r2SCAN+rVV10 predicts that a slab of hexagonal wurtzite Al$_{0.67}$Sc$_{0.33}$N(0001) in contact on both sides with the (0001) surface of short-circuited ruthenium electrodes (8 cation planes thick, ordered alloy with zigzag chains of the rarer cation, hcp Ru strained to fit the film, abrupt single-domain model, with 1 N added for each outermost cation at its top interface, polarized away from the top interface) (remark: not checked against measurements; includes any change in the interface's reconstruction) has a nitridation energy of the stoichiometric interface (relative to N$_{2}$ at 0 K, uncorrected) of 0.54 eV per N added.
LDA on r2SCAN+rVV10 geometries gives a wurtzite AlN(0001) thin-film capacitor with its top and bottom Pt(111) electrodes shorted together (8 cation planes thick, fcc Pt strained to fit the film, abrupt single-domain model, with 1/3 N added for each outermost cation at its top interface, polarized toward the top interface) (remark: not checked against measurements; an electrode reconstructed; an electrode reconstructed in the reference capacitor; includes any change in the interface's reconstruction) a nitridation energy of the stoichiometric interface (relative to N$_{2}$ at 0 K, uncorrected) of 0.72 eV per N added.